{"formula": "V_O near the a-HfO2/a-InGaZn4O7 interface", "case": "4.0 Å into the amorphous InGaZn4O7 from interface 1, at a site bonded to 1 In + 3 Zn", "xc": "hybrid DFT (HSE06)", "remark": "one site in one model; a metastable level; the glass itself may hold the carrier; not converged with the cell's size; this method missed its lab check; includes rebonding", "vertical level above valence band of amorphous InGaZn4O7 (charge +1 to 0) [eV]": 2.97, "relaxation energy after the vertical transition (charge +1 to 0) [eV]": 0.92, "vertical level above valence band of amorphous InGaZn4O7 (charge 0 to +1) [eV]": 0.82, "relaxation energy after the vertical transition (charge 0 to +1) [eV]": 1.23, "mass-weighted displacement ΔQ between the charge states (+1/0) [amu^½ Å]": 11.3}